With LAK on r2SCAN geometries, we obtain for an In atom (bonded to 6 O at 2.08 to 2.31 Å) in low-density amorphous InGaZnO4 (4.75 g/cm³) (sample 7, generated by quenching, no defect introduced) (remark: such values missed their lab check, which had only other elements; a learned potential made the glass) a QCC C_Q for In-115 of 143 MHz.